First-principles data

amorphous SiO₂ film surface with an areal OH density of 4.1/nm², reaction Mo(cht)(CO)3 → Mo(cht)(CO)2* + CO (Mo(cht)(CO)3 = tricarbonyl(cycloheptatriene)molybdenum) at a full inhibitor layer of bis(dimethylamino)dimethylsilane (bound by SiMe2(NMe2)2 + H* → SiC4H12N* + C2H7N; 2.1 per nm²), less one molecule per cell,, surface cell area 1.45 nm², p = 10 Pa by transition-state theory on ωB97M-V//r2SCAN+rVV10 (remark: not checked against measurements; one patch of a glass that a learned potential made; the reference layer relaxed to a lower form; the separated products may be too high; the slab has a lower form; with estimated vibrations) → Arrhenius desorption energy E_des of the gaseous product, T = 250 °C 0.45 eV, log10 of the desorption rate constant of the gaseous product in s⁻¹ at 250 °C 9.2
(2×2) phase of fcc-site O on Ir(111) at 1/4 ML coverage, surface Ir atom (bonded to 9 Ir, and to Al of the adsorbate; 1.2 Å below the adsorbate-free surface's top heavy atom) beside reacted AlMe2(OiPr) (split into C4H10AlO (on Ir and O) and CH3 (on O)), θ = 0.98 nm⁻² by r2SCAN+rVV10 (remark: other products may be lower) → Ir-Ir bond length (min) 2.66 Å, longest Ir–Ir bond length 2.74 Å, length of the Ir-Al bond to the adsorbed species 2.49 Å
monoclinic HfO₂, Hᵢ defect, charge 0, spin 1/2, about C1 symmetry, nucleus: O with 3 Hf at 2.04 to 2.14 Å and 1 H at 2.20 Å, 2.2 Å from the atom with the most spin by PBEsol on HSE06 geometries (remark: this charge is never the stable one; the sign means little, as η is near 1) → ¹⁷O quadrupolar coupling constant C_Q -0.46 MHz
bare Pt(111), reaction Ru(tmm)(CO)3 → C7H5O3Ru* + H* (by C-H scission; Ru(tmm)(CO)3 = tricarbonyl(trimethylenemethane)ruthenium) at a full inhibitor layer of aniline (bound by aniline → aniline*; 1.8 per nm²), 1.67 nm² cell, gas at 10 Pa by transition-state theory on optB88-vdW//r2SCAN+rVV10 (remark: not checked against measurements; from a constrained structure, not a true saddle; the inhibitors move aside, over an unknown barrier; the top may be a constrained point on the way into the layer; with estimated vibrations) → log10 of the rate constant from the adsorbed state in s⁻¹ at 250 °C 4.3